Simulation summary

Compound & Space group & Case & Method & Remark & Result \\
\hline
ScAlN2 & #166 & under biaxial strain of +2% in the (11-20) plane & PET-OMat-S (machine-learned potential) & - & energy relative to the unstrained structure 11.79 meV per atom; mean in-plane normal stress in the tension-positive convention 9.323 GPa \\
Fe2Ni & #139 & under biaxial strain of +0.8% in the (001) plane & MACE-MPA-0 (machine-learned potential) & - & energy relative to the unstrained structure 0.914 meV per atom; mean in-plane normal stress in the tension-positive convention 1.538 GPa \\
Sn2GeSiO8 & #6 & under biaxial strain of -0.75% in the (001) plane & rigid-ion Morse (force field) & - & energy relative to the unstrained structure 1.399 meV per atom; mean in-plane normal stress in the tension-positive convention -2.884 GPa \\
CdZnSn2O6 & #146 & (10-10) in-plane biaxial strain of +1.5%, no out-of-plane cell relaxation & SevenNet-l3i5 (machine-learned potential) & - & energy relative to the unstrained structure 4.675 meV per atom; mean in-plane normal stress in the tension-positive convention 3.712 GPa \\
Cd5SSe2Te2 & #160 & under biaxial strain of -4.5% in the (0001) plane & Stillinger-Weber (force field) & - & energy relative to the unstrained structure 37.47 meV per atom; mean in-plane normal stress in the tension-positive convention -4.933 GPa \\
Fe3SnSi & #160 & (0001) in-plane biaxial strain of +2%, no out-of-plane cell relaxation & PET-OMat-S (machine-learned potential) & - & energy relative to the unstrained structure 10.39 meV per atom; mean in-plane normal stress in the tension-positive convention 5.438 GPa \\
silver tetrafluoroaurate & #140 & under biaxial strain of -2% in the (001) plane & PBEsol & - & energy relative to the unstrained structure 2.577 meV per atom; mean in-plane normal stress in the tension-positive convention -1.189 GPa \\
Zn2SSe & #156 & (0001) in-plane biaxial strain of +2%, no out-of-plane cell relaxation & SevenNet-0 (machine-learned potential) & - & energy relative to the unstrained structure 7.694 meV per atom; mean in-plane normal stress in the tension-positive convention 2.693 GPa \\
RbTl2Bi & #225 & under biaxial strain of +0.8% in the (001) plane & CHGNet 0.3.0 (machine-learned potential) & - & energy relative to the unstrained structure 0.068 meV per atom; mean in-plane normal stress in the tension-positive convention 0.025 GPa \\
Pd2CoNiO4 & #10 & uniaxial [001] strain of -3% & PET-OMat-S (machine-learned potential) & - & energy relative to the unstrained structure 9.936 meV per atom; stress along the uniaxial loading direction (positive for tension) -9.089 GPa \\
HT-clinoenstatite magnesium metasilicate & - & under biaxial strain of +1.5% in the (001) plane & r²SCAN & - & energy relative to the unstrained structure 2.807 meV per atom; mean in-plane normal stress in the tension-positive convention 3.054 GPa \\
InSc2AlO6 & #146 & under biaxial strain of +1% in the (0001) plane & PET-OMAD-S (machine-learned potential) & - & energy relative to the unstrained structure 2.533 meV per atom; mean in-plane normal stress in the tension-positive convention 3.638 GPa \\
Fe5ZnO8 & F-43m & +1% uniaxial strain along [111], other dimensions held & MACE-MPA-0 (machine-learned potential) & not the ground state & energy relative to the unstrained structure 0.897 meV per atom; stress along the uniaxial loading direction (positive for tension) 2.501 GPa \\
Cu2O & Pn-3m & +2% uniaxial strain along [111] & rigid-ion Morse (force field) & - & energy relative to the unstrained structure 0.856 meV per atom; stress along the uniaxial loading direction (positive for tension) 1.041 GPa \\
SrSnO3 & P4/mbm & -1.5% biaxial strain in the (001) plane & MACE-MPA-0+D3(BJ) (machine-learned potential) & - & energy relative to the unstrained structure 5.248 meV per atom; mean in-plane normal stress in the tension-positive convention -4.300 GPa \\
wurtzite CdTe & P63mc & +2% biaxial strain in the (11-20) plane, other dimensions held & PBEsol & - & energy relative to the unstrained structure 6.829 meV per atom; mean in-plane normal stress in the tension-positive convention 1.713 GPa \\